Computed values

compound  symmetry  method  result
cubic perovskite RbHgF3  Pm-3m  r2SCAN  nearest neighbours (Hg–F) 2.27 Å; nearest neighbours (Rb–F) 3.21 Å
Sb$_{4}$Te$_{3}$  R$\bar{3}$m  r²SCAN+rVV10  nearest neighbours (Sb–Sb) 2.92 Å; nearest neighbours (Sb–Te) 3.01 Å
FeCrF$_{6}$  R$\bar{3}$  r²SCAN+U  nearest neighbours (Cr–F) 1.91 Å; nearest neighbours (Fe–F) 1.94 Å
TlCuAsO4  C2/c  r2SCAN  nearest neighbours (As–O) 1.66 Å; nearest neighbours (Cu–O) 1.91 Å; nearest neighbours (Tl–O) 2.56 Å
NdCrO$_{3}$  Pnma  r²SCAN+U  nearest neighbours (Cr–O) 1.98 Å; nearest neighbours (Nd–O) 2.36 Å
LuB$_{2}$C$_{2}$  P4/mbm  r2SCAN  nearest neighbours (B–C) 1.51 Å; nearest neighbours (Lu–C) 2.63 Å
PbMgF$_{6}$  R$\bar{3}$  r2SCAN  nearest neighbours (Mg–F) 1.98 Å; nearest neighbours (Pb–F) 2.07 Å
GaAl$_{2}$N$_{3}$  Cc  r2SCAN  nearest neighbours (Al–N) 1.88 Å; nearest neighbours (Ga–N) 1.95 Å